HfSiO4 (I41/amd), Au on Hf's site, with the pure elements as reservoirs by rev-vdW-DF2 with HSE06 band edges (remark: not checked against measurements) -> defect formation enthalpy with the Fermi energy at midgap 12.40 eV, stable charge state q at midgap EF -2 e
ordered Mg0.5Zn0.5Se (P-4m2), Si at the Se position (SiSe), ordered alloy, chemical potentials referenced to the elemental phases by r²SCAN+rVV10 with HSE06 band edges (remark: not checked against measurements) -> defect formation enthalpy with the Fermi energy at midgap 4.69 eV, stable charge state q at midgap EF 0.00 e